DFT results

compound; system; functional; remark; result
C dangling bond (backed by three Si) near the interface of nitrided SiO2 on 4H-SiC(11-20); d = 0.8 Å into 4H-SiC from interface 1; r2SCAN; "one site in one model; shallow levels aren't counted"; "most stable defect charge state at the valence-band edge of 4H-SiC 0.00 e; defect charge state with the Fermi level at the conduction band edge of 4H-SiC -1 e"
defect complex of an oxygen vacancy and an added fluorine atom near the a-HfO2/a-In2O3 heterointerface; 1.0 Å into the a-HfO2 from interface 1; HSE06; one site in one model; "net spin moment of the cell at charge +1 0.00 μ_B; shortest interatomic distance from the F atom to a bonded neighbour, Hf, charge state +1 2.303 Å; partial charge of the fluorine atom from intrinsic atomic orbitals, charge state +1 -0.50 e"
Gd-Nb co-doped m-Hf0.5Zr0.5O2 (P21/c), 12.5 cat% Gd and 12.5 cat% Nb; cell and ions relaxed to zero stress, single Hf12Zr12Gd4Nb4O64 SQS cell; r2SCAN+rVV10; -; "mean static relative permittivity at constant strain 20.6; smallest principal component of the clamped static dielectric tensor 16.3; ε2^S (static, ε1^S ≤ ε2^S ≤ ε3^S, principal values) 21.8; highest principal component of the static clamped-strain permittivity 23.7"
gas-phase dissociative ionization e⁻ + BMe(NEtMe) → BMe + NEtMe⁺ (rearranged) + 2 e⁻; -; ωB97M-V//ωB97X-D3(BJ); not checked against measurements; reaction threshold energy from thermochemistry at 0 K 9.18 eV